When a Ni dopant on a Hf site in 1T-HfS2 (atoms exchanged with reservoirs of the pure elements) is calculated with HSE (remark: a hybrid suits this metal reservoir poorly; not checked against measurements), the defect formation enthalpy with the Fermi energy at midgap is 4.95 eV, the stable charge state q at midgap EF is -2 e, the energy of formation for net charge 0 with the electron chemical potential at the VBM is 5.65 eV, the energy of formation for net charge -1 with the electron chemical potential at the VBM is 6.15 eV and the energy of formation for net charge -2 with the electron chemical potential at the VBM is 6.81 eV.
We ran r²SCAN+rVV10 with HSE06 band edges on interstitial H in stibnite Sb2S3 (atoms exchanged with reservoirs of the pure elements) (remark: a lower state may be missing; not checked against measurements) and found that its defect formation enthalpy with the Fermi energy at midgap is 0.13 eV and its stable charge state q at midgap EF is 1 e.
When a Pt dopant on a Sn site in rutile SnO2 (atoms exchanged with reservoirs of the pure elements) is calculated with HSE (remark: a hybrid suits this metal reservoir poorly; not checked against measurements), the defect formation enthalpy with the Fermi energy at midgap is 3.66 eV, the stable charge state q at midgap EF is 0.00 e, the energy of formation for net charge +1 with the electron chemical potential at the VBM is 2.84 eV and the energy of formation for net charge 0 with the electron chemical potential at the VBM is 3.66 eV.
When a Bi dopant on a Cd site in cadmoselite (CdSe) (atoms exchanged with reservoirs of the pure elements) is calculated with r²SCAN+rVV10 with HSE06 band edges (remark: not checked against measurements), the defect formation enthalpy with the Fermi energy at midgap is 1.17 eV and the stable charge state q at midgap EF is 1 e.
When Be on Ga's site in luzonite Ga3AlAs4 [P-43m] (an ordered alloy, with the pure elements as reservoirs) is calculated with r²SCAN with HSE06 band edges (remark: not checked against measurements), the defect formation enthalpy with the Fermi energy at midgap is 0.33 eV and the stable charge state q at midgap EF is -1 e.
When a H dopant on a Se site in cubic Zn4SeS3 [#215] (ordered compound, μi set to the pure elements) is calculated with r²SCAN with HSE06 band edges (remark: not checked against measurements), the defect formation enthalpy with the Fermi energy at midgap is 3.07 eV and the stable charge state q at midgap EF is 1 e.
When an As dopant on a Ga site in tetragonal AlGaSb2 [#115] (ordered compound, μi set to the pure elements) is calculated with HSE (remark: not checked against measurements), the defect formation enthalpy with the Fermi energy at midgap is 1.82 eV, the stable charge state q at midgap EF is 0.00 e, the energy of formation for net charge +2 with the electron chemical potential at the VBM is 1.16 eV, the energy of formation for net charge +1 with the electron chemical potential at the VBM is 1.31 eV and the energy of formation for net charge 0 with the electron chemical potential at the VBM is 1.82 eV.
We ran rev-vdW-DF2 with HSE06 band edges on a Ta dopant on a Pb site in clausthalite (PbSe) (atoms exchanged with reservoirs of the pure elements) (remark: not checked against measurements) and found that its defect formation enthalpy with the Fermi energy at midgap is 0.22 eV and its stable charge state q at midgap EF is 3 e.
When an Au dopant on an In site in cubic Al3InAs4 [#215] (ordered compound, μi set to the pure elements) is calculated with HSE (remark: not checked against measurements), the defect formation enthalpy with the Fermi energy at midgap is 2.06 eV, the stable charge state q at midgap EF is -1 e, the energy of formation for net charge -1 with the electron chemical potential at the VBM is 3.14 eV and the energy of formation for net charge -2 with the electron chemical potential at the VBM is 4.24 eV.
We ran rev-vdW-DF2 with HSE06 band edges on a Sb dopant on a Se site in triclinic Ge4Se3S [#2] (ordered alloy, Wyckoff site 2i with 3 Ge neighbors at an average distance of 2.57 Å, chemical potentials of the pure elements) (remark: not checked against measurements) and found that its defect formation enthalpy with the Fermi energy at midgap is 1.32 eV and its stable charge state q at midgap EF is -1 e.
When a Cd dopant on an In site in cubic Al3InP4 [#215] (ordered compound, μi set to the pure elements) is calculated with rev-vdW-DF2 with HSE06 band edges (remark: not checked against measurements), the defect formation enthalpy with the Fermi energy at midgap is 0.63 eV and the stable charge state q at midgap EF is -1 e.
When interstitial Na in Bi3SbTe6 [R-3m] (an ordered alloy, with the pure elements as reservoirs) is calculated with rev-vdW-DF2 with HSE06 band edges (remark: a lower state may be missing; not checked against measurements), the defect formation enthalpy with the Fermi energy at midgap is -0.87 eV and the stable charge state q at midgap EF is 1 e.
We ran HSE on a P dopant on an Al site in normal spinel Al2MgO4 (atoms exchanged with reservoirs of the pure elements) (remark: not checked against measurements) and found that its defect formation enthalpy with the Fermi energy at midgap is 4.87 eV, its stable charge state q at midgap EF is 2 e, its energy of formation for net charge +2 with the electron chemical potential at the VBM is -2.31 eV and its energy of formation for net charge 0 with the electron chemical potential at the VBM is 7.04 eV.
When a B dopant on a Pb site in rocksalt PbS (atoms exchanged with reservoirs of the pure elements) is calculated with r²SCAN+rVV10 with HSE06 band edges (remark: not checked against measurements), the defect formation enthalpy with the Fermi energy at midgap is 1.49 eV and the stable charge state q at midgap EF is 1 e.
We ran r²SCAN+rVV10 with HSE06 band edges on W on As's site in monoclinic As2Se3 [P21/c] (on the 4e site with 3 Se neighbours at a mean 2.43 Å, with the pure elements as reservoirs) (remark: a lower state may be missing; not checked against measurements) and found that its defect formation enthalpy with the Fermi energy at midgap is 1.77 eV and its stable charge state q at midgap EF is 0.00 e.
We ran HSE on Be on Mg's site in MgZnSe2 [P-4m2] (an ordered alloy, with the pure elements as reservoirs) (remark: not checked against measurements) and found that its defect formation enthalpy with the Fermi energy at midgap is 1.06 eV, its stable charge state q at midgap EF is 0.00 e and its energy of formation for net charge 0 with the electron chemical potential at the VBM is 1.06 eV.
When interstitial Fe in ceria (CeO2) [Fm-3m] (with the pure elements as reservoirs) is calculated with HSE (remark: a lower state may be missing; a hybrid suits this metal reservoir poorly; not checked against measurements), the defect formation enthalpy with the Fermi energy at midgap is -0.24 eV, the stable charge state q at midgap EF is 2 e, the energy of formation for net charge +5 with the electron chemical potential at the VBM is -6.80 eV, the energy of formation for net charge +4 with the electron chemical potential at the VBM is -6.23 eV, the energy of formation for net charge +3 with the electron chemical potential at the VBM is -5.55 eV and the energy of formation for net charge +2 with the electron chemical potential at the VBM is -3.87 eV.
When a Ru dopant on a Sc site in cubic Sc2O3 [#206] (Wyckoff site 8a, coordination number 6 with O ligands, mean distance 2.12 Å, each chemical potential equal to the energy per atom of the pure element) is calculated with r²SCAN with HSE06 band edges (remark: not checked against measurements), the defect formation enthalpy with the Fermi energy at midgap is 7.69 eV and the stable charge state q at midgap EF is 1 e.
We ran r²SCAN with HSE06 band edges on interstitial Li in cubic AlGa7As8 [#216] (ordered compound, μi set to the pure elements) (remark: a lower state may be missing; not checked against measurements) and found that its defect formation enthalpy with the Fermi energy at midgap is -0.42 eV and its stable charge state q at midgap EF is 1 e.
We ran r²SCAN+rVV10 with HSE06 band edges on a Bi dopant on a Sb site in InSb-I (atoms exchanged with reservoirs of the pure elements) (remark: an unsure finite-size correction; not checked against measurements) and found that its defect formation enthalpy with the Fermi energy at midgap is 0.36 eV and its stable charge state q at midgap EF is 0.00 e.
When interstitial K in 2H-MoTe2 [#194] (atoms exchanged with reservoirs of the pure elements) is calculated with HSE (remark: a lower state may be missing; not checked against measurements), the defect formation enthalpy with the Fermi energy at midgap is 1.08 eV, the stable charge state q at midgap EF is 1 e, the energy of formation for net charge +1 with the electron chemical potential at the VBM is 0.48 eV and the energy of formation for net charge 0 with the electron chemical potential at the VBM is 1.55 eV.
We ran rev-vdW-DF2 with HSE06 band edges on a Sc dopant on a Ge site in triclinic Ge4SeS3 [#2] (ordered alloy, Wyckoff site 2i with 3 S neighbors at an average distance of 2.44 Å, chemical potentials of the pure elements) (remark: not checked against measurements) and found that its defect formation enthalpy with the Fermi energy at midgap is -2.46 eV and its stable charge state q at midgap EF is 1 e.
We ran rev-vdW-DF2 with HSE06 band edges on a Ce dopant on an Al site in tetragonal AlInP2 [#115] (atoms exchanged with reservoirs of the pure elements) (remark: not checked against measurements) and found that its defect formation enthalpy with the Fermi energy at midgap is 0.80 eV and its stable charge state q at midgap EF is 0.00 e.
When vanadium (V, which isn't a vacancy) on Al's site in GaAl7N8 [Cm] (an ordered alloy, on the 4b site with 4 N neighbours at a mean 1.89 Å, with the pure elements as reservoirs) is calculated with HSE (remark: a hybrid suits this metal reservoir poorly; not checked against measurements), the defect formation enthalpy with the Fermi energy at midgap is 1.32 eV, the stable charge state q at midgap EF is 0.00 e, the energy of formation for net charge +2 with the electron chemical potential at the VBM is -2.20 eV, the energy of formation for net charge +1 with the electron chemical potential at the VBM is -0.94 eV, the energy of formation for net charge 0 with the electron chemical potential at the VBM is 1.32 eV and the energy of formation for net charge -1 with the electron chemical potential at the VBM is 5.94 eV.
We ran r²SCAN with HSE06 band edges on Nb on Al's site in Al8SbAs7 [F-43m] (an ordered alloy, on the 16e site with 4 As neighbours at a mean 2.48 Å, with the pure elements as reservoirs) (remark: not checked against measurements) and found that its defect formation enthalpy with the Fermi energy at midgap is 1.98 eV and its stable charge state q at midgap EF is 0.00 e.
We ran r²SCAN with HSE06 band edges on Cr on Si's site in ZrSiO4 [I41/amd] (with the pure elements as reservoirs) (remark: not checked against measurements) and found that its defect formation enthalpy with the Fermi energy at midgap is 3.56 eV and its stable charge state q at midgap EF is 0.00 e.
We ran HSE on a Ca dopant on a Li site in ferroelectric TaLiO3 (atoms exchanged with reservoirs of the pure elements) (remark: a lower state may be missing; not checked against measurements) and found that its defect formation enthalpy with the Fermi energy at midgap is -2.13 eV, its stable charge state q at midgap EF is 1 e and its energy of formation for net charge +1 with the electron chemical potential at the VBM is -4.84 eV.
When a Ru dopant on an Al site in cubic Al3GaP4 [#215] (ordered compound, μi set to the pure elements) is calculated with HSE (remark: a hybrid suits this metal reservoir poorly; not checked against measurements), the defect formation enthalpy with the Fermi energy at midgap is 2.40 eV, the stable charge state q at midgap EF is 0.00 e, the energy of formation for net charge +1 with the electron chemical potential at the VBM is 1.35 eV, the energy of formation for net charge 0 with the electron chemical potential at the VBM is 2.40 eV, the energy of formation for net charge -1 with the electron chemical potential at the VBM is 4.13 eV and the energy of formation for net charge -2 with the electron chemical potential at the VBM is 6.36 eV.
When an Ag dopant on a Ta site in anosovite-type Ta3N5 (occupying 8f with 6 N neighbours averaging 2.09 Å, pure elements as chemical-potential references) is calculated with HSE (remark: a hybrid suits this metal reservoir poorly; not checked against measurements), the defect formation enthalpy with the Fermi energy at midgap is 8.53 eV, the stable charge state q at midgap EF is 2 e, the energy of formation for net charge +4 with the electron chemical potential at the VBM is 5.96 eV, the energy of formation for net charge +2 with the electron chemical potential at the VBM is 6.26 eV, the energy of formation for net charge -3 with the electron chemical potential at the VBM is 13.55 eV and the energy of formation for net charge -4 with the electron chemical potential at the VBM is 15.25 eV.
When an Ir dopant on a Zn site in cubic Zn7MgSe8 [#216] (ordered alloy, Wyckoff position 4b coordinated by 4 Se atoms at 2.47 Å on average, in the growth limit that minimizes the defect formation energy, with Ir and Zn chemical potentials of 0 and -1.08 eV referenced to the pure elements) is calculated with r²SCAN with HSE06 band edges (remark: not checked against measurements), the defect formation enthalpy with the Fermi energy at midgap is 2.47 eV.
We ran rev-vdW-DF2 with HSE06 band edges on a H dopant on a P site in cubic AlGa3P4 [#215] (ordered compound, μi set to the pure elements) (remark: not checked against measurements) and found that its defect formation enthalpy with the Fermi energy at midgap is 3.06 eV and its stable charge state q at midgap EF is 0.00 e.
When Bi on As's site in Al4Sb3As [P-43m] (an ordered alloy, with the pure elements as reservoirs) is calculated with rev-vdW-DF2 with HSE06 band edges (remark: not checked against measurements), the defect formation enthalpy with the Fermi energy at midgap is 1.12 eV and the stable charge state q at midgap EF is 0.00 e.